Calculated properties

Within DFT (PBEsol), TaNb2C (space group P6_3/mmc, no. 194) is found to have a cell volume per atom of 15 Å³/atom.
CaMg3C8 (space group Immm, no. 71) was studied in DFT (PBEsol), where its one-third of the trace of the high-frequency dielectric tensor equals 4.153 and its static refractive index n(0) averaged over directions equals 2.038.
Within hybrid DFT (HSE06), CaAlSiN3 (space group P2_1, no. 4) is found to have a lowest zone-centre optic mode frequency (negative when imaginary) of 184.8 cm^-1.
Within PET-OMat-S (machine-learned potential), CrTi2SiC4 (space group P3m1, no. 156) is found to have a lowest zone-centre optic mode frequency (negative when imaginary) of 107.9 cm^-1.
Within SevenNet-0 (machine-learned potential), InSnSb (space group P3m1, no. 156) (under uniaxial strain of +1.5% in the [0001] direction) is found to have a lowest zone-centre optic mode frequency (negative when imaginary) of 60.28 cm^-1.
Within DFT (r2SCAN), BaNiPF (space group P4/nmm, no. 129) (+0.8% (001) biaxial strain) is found to have a cell volume per atom of 19 Å³/atom.
MgHg3SeSTe2 (space group Pm, no. 6) was studied in hybrid DFT (HSE06), where its calculated electronic band gap equals 0.5 eV.
Within DFT (r2SCAN), Ca2Ta2O7 (space group Fd-3m, no. 227) (at a pressure of 2.5 GPa) is found to have a lowest zone-centre optic mode frequency (negative when imaginary) of 54.70 cm^-1, a one-third of the trace of the high-frequency dielectric tensor of 4.485, a static refractive index n(0) averaged over directions of 2.118 and a n_e − n_o of 0.000.